Computed values

formula & space group & functional & ΔHf [eV per atom] \\
\hline
Mg3CdS4 & P-6m2 & GGA-PBE & -1.1 \\
BaPbHfZrO6 & I-4 & r²SCAN & -3.2 \\
CuIn & R-3m & PET-MAD-S 1.6 (machine-learned potential) & 0.1 \\
Ga2Sb3N4As & Imm2 & LDA & -0.1 \\